Within DD-r2SCAN, Ga-site Co (CoGa) in wurtzite gallium nitride [P63mc, No. 186] (net spin 4 μB at charge 0 and 3 μB at charge -1) is found to have a total mass-weighted distortion ΔQ (0/-1) of 0.89 amu^½ Å and a largest single-atom relaxation between charge states 0 and -1 of 0.08 Å.
Ir at an interstitial site (Ir_i) in α-quartz silica (net spin 1 μB at charge +2 and 2 μB at charge +1, in a metastable form at charge +1) was studied in HISS, where its total mass-weighted distortion ΔQ (+2/+1) equals 6.28 amu^½ Å and its largest single-atom relaxation between charge states +2 and +1 equals 0.52 Å.
B at an interstitial site (B_i) in monoclinic hafnia [P21/c, No. 14] (net spin 1 μB at charge -2 and 0 μB at charge -3, in a metastable form at charge -3) was studied in DD-r2SCAN (remark: one charge is never the lowest (negative U)), where its total mass-weighted distortion ΔQ (-2/-3) equals 2.91 amu^½ Å and its largest single-atom relaxation between charge states -2 and -3 equals 0.15 Å.
Within HISS, a vacancy of Ge next to interstitial F in zinc-blende SiGe [F-43m] (an ordered alloy, net spin 2 μB at charge -1 and 1 μB at charge -2) (remark: the spin is unsure) is found to have a total mass-weighted distortion ΔQ (-1/-2) of 3.39 amu^½ Å and a largest single-atom relaxation between charge states -1 and -2 of 0.37 Å.
Within HISS, the C–H complex (C_Si–H_i) in diamond cubic silicon [Fd-3m, No. 227] (net spin 0 μB at charge +1 and 1 μB at charge 0) is found to have a total mass-weighted distortion ΔQ (+1/0) of 1.03 amu^½ Å and a largest single-atom relaxation between charge states +1 and 0 of 0.11 Å.
Si-site Re (ReSi) in 4H-silicon carbide (on the hexagonal site of Si, net spin 1 μB at charge 0 and 0 μB at charge -1) was studied in DD-r2SCAN, where its total mass-weighted distortion ΔQ (0/-1) equals 0.83 amu^½ Å and its largest single-atom relaxation between charge states 0 and -1 equals 0.06 Å.
Within r2SCAN, Ga-site Ag (AgGa) in InGaZnO4 (IGZO) [P2/m, No. 10] (with its cations ordered, net spin 0 μB at charge 0 and 1 μB at charge -1) is found to have a total mass-weighted distortion ΔQ (0/-1) of 1.64 amu^½ Å and a largest single-atom relaxation between charge states 0 and -1 of 0.13 Å.
A vacancy on the Ga sublattice (VGa) in zincblende gallium arsenide [F-43m, No. 216] (net spin 2 μB at charge -1 and 1 μB at charge -2) was studied in HISS, where its total mass-weighted distortion ΔQ (-1/-2) equals 3.84 amu^½ Å and its largest single-atom relaxation between charge states -1 and -2 equals 0.31 Å.